Computed values

a-InGaZnO4 surface at a coverage of 6.9 OH/nm², band of the bend of OH bonded to Ga (one mode per cell) at the reacting site before the step O-H* + O-SiMe2(NMe2)* → (O)2SiMe2* + HNMe2 (earlier: SiMe2(NMe2)2 binds at O-H and loses NMe2 as HNMe2), slab model with a cell area of 1.2 nm² by rev-vdW-DF2 (remark: not checked against measurements; one small patch, and a learned potential made the glass) -> surface-normal component of the infrared intensity per cell 8.7 km/mol
near-interfacial V_Si center in an Al2O3-on-Si(001) stack, 4.6 Å into the Si from interface 2, the lower (001) face of Si against Al2O3, at a site bonded to 4 Si by HISS (remark: one site in one model; one charge is only metastable; the same calculation in HSE06 missed its lab check) -> Et − Ev (+2/+1), Si -0.18 eV
VSi2 in P6_222, unsupported (10-10) film with a thickness of 1.13 nm, made, 17-atomic-layer slab with two Si-terminated surfaces, each cleaved 0.64 Å above the underlying Si layer by DFT-r2SCAN (remark: magnetic here, unlike the bulk, perhaps spuriously) -> geometry-optimised interlayer separation (layers 1 and 2 from the top) 0.579 Å, geometry-optimised interlayer separation (layers 2 and 3 from the top) 0.588 Å, geometry-optimised interlayer separation (layers 3 and 4 from the top) 0.624 Å
amorphous In-Zn oxide (In:Zn = 1:2), In atom (bonded to 6 O; 2.71 Å from the defect) at interstitial H (charge -1; as a hydroxyl; nearest metals Zn at 2.2 Å, Zn at 2.2 Å, Zn at 2.6 Å, In at 2.7 Å and In at 2.9 Å) by DFT-r2SCAN (remark: such values missed their lab check, which had only other elements; a learned potential made the glass; it may ionize in a larger cell; metals trap two of the electrons, and in HSE06 such forms are almost never as stable as charge +1) -> indium-115 quadrupolar coupling C_Q 200 MHz, quadrupolar asymmetry 0.28